Computed values

compound, symmetry, method, result
La₂YAuTe₅, Cmc2₁, r2SCAN+rVV10 shifted to the HSE06 gap, RI (long-wavelength limit) 3.55; high-frequency dielectric constant 12.6; real refractive index (589 nm) 3.98; Δn (long-wavelength limit) 0.184; birefringence Δn at 589 nm 0.157; absorption threshold for vertical transitions at α = 1 μm⁻¹ 0.89 eV
SrMnF4, I41/a, r2SCAN with spin–orbit coupling, magnetocrystalline anisotropy energy per unit volume -0.063 MJ/m³; magnetic anisotropy ΔE -0.035 meV per magnetic atom
Cr₅MnCo₆, Cmmm, r²SCAN, formation energy from the elements 0.13 eV/atom
Rb₃CaNi₂F₉, P3̄m1, r2SCAN+U, CBM effective mass 24.00 m_e
CoNbTe₂, Cmce, r2SCAN+rVV10, bulk resistivity times mean free path along the axis where the product is largest 162 ×10⁻¹⁶ Ω m²
Rb₂UBr₆, P2₁/c, r2SCAN+U, C44 5.5 GPa; C55 4.5 GPa; C66 3.1 GPa; C15 0.3 GPa; C25 -1.3 GPa; C35 -0.6 GPa
MnCo₂Ga₄, P4/mmm, r²SCAN, volume 13.7 A^3/atom
YPt2Ga2, P4/nmm, r²SCAN, absorption cross section per unit volume of a small sphere in water from 400 to 700 nm 24 μm²/μm³; absorption cross section per unit volume of a small sphere in water from 700 to 1350 nm 5.0 μm²/μm³
K(HF)₂(AsF₆), C2/m, r²SCAN, avg. Bader charge (K) 0.93 e; avg. Bader charge (As) 3.26 e; avg. Bader charge (H) 0.75 e; avg. Bader charge (F) -0.71 e
Ba₂NbN₃, Cmce, r²SCAN, crystallographic density Dx 5.59 g/cc
YVPt₆, P4/mmm, r²SCAN, avg. Bader charge (Y) 1.79 e; avg. Bader charge (V) 1.44 e; avg. Bader charge (Pt) -0.54 e
Tl₄MnCl₆, P4/mnc, r2SCAN+U+rVV10, critical temperature for antiferromagnetic order 0.72 K; mean-field critical temperature 1.1 K; paramagnetic Curie temperature θp -2.6 K; magnon bandwidth 0.16 meV; spin-wave velocity along the fastest direction 0.095 km/s; velocity of the slowest spin waves 0.06 km/s